DFT results

Formula; Symmetry; Case; Method; Remark; Result
TiMoN; Imma, no. 74; (1 0 0) slab, 8.3 Å film; DFT (r2SCAN); -; surface energy per unit area 2.09 J/m^2
Ca4SbAsSe; P3m1, no. 156; -; SevenNet-0 (machine-learned potential); -; ΔEf -1.23 eV per atom
AuCuSnBi; P3m1; (11-20) surface, 8.7 Å film; DFT (PBEsol); -; calculated E_gap 0.00 eV
ordered NiGe0.5Si0.5; P21/m, no. 11; (0 0 1) slab, 17.0 Å film; DFT (PBE); -; work function φ 4.43 eV
HfTi2N3; P-3m1, no. 164; point defect Se_N (next to 3 Hf and 3 Ti), 1 in 12; DFT (PBE); -; D(E) averaged from about 0.4 eV below to about 0.4 eV above EF 0.430 states/eV per atom
K3GaP2; C2/c, no. 15; -; PET-OMat-S (machine-learned potential); -; average volume per atom 37.8 Å^3/atom
R-MnO2; -; (1 0 0) slab, 13.6 Å film; PBE+U; not the ground state; max. atomic spin moment ms 3.227 μB
NiAuIn2; C2/m; -; DFT (PBEsol); -; ΔEf -0.18 eV per atom
AgLiSe; F-43m, no. 216; -; PET-OMat-S (machine-learned potential); -; bulk modulus 48 GPa
YInCl2; R3m, no. 160; nanosheet, 2 layers; PBE+D3(BJ); -; calculated E_gap 0.00 eV
ordered Ta0.5Nb0.5C; R-3m, no. 166; (11-20) slab, 9.4 Å film; PET-MAD-S 1.6 (machine-learned potential); -; surface energy per unit area 3.43 J/m^2
NaLiNb2O6; R3; neutral Li interstitial, 40-atom cell, from the pure elements; SevenNet-l3i5+D3(BJ) (machine-learned potential); -; E_f -1.64 eV
Ni3Sn2Sb2; C2/m, no. 12; -; PET-OMat-S (machine-learned potential); without LO-TO splitting; highest optical phonon frequency at Γ 234 cm⁻¹
ordered Nb0.5Ta0.5Mo; I4/mmm, no. 139; point defect Mo_Ta (q = 0), under -3% of biaxial strain in the (001) plane, 32-atom cell; RPBE; -; D(E) averaged from about 0.4 eV below to about 0.4 eV above EF 0.606 states/eV per atom
TaWSi2C4; P3m1; neutral Cu interstitial, 32-atom cell, from the pure elements; DFT (PBE); -; E_f 2.11 eV
Ti2N2O; Cc, no. 9; (0 1 0) slab, 10.2 Å film; DFT (r2SCAN); -; "mean nearest-neighbour distance 1.882 angstrom; film thickness measured between the outermost atomic centers 9.453 angstrom; shortest interatomic distance d_min 1.832 angstrom"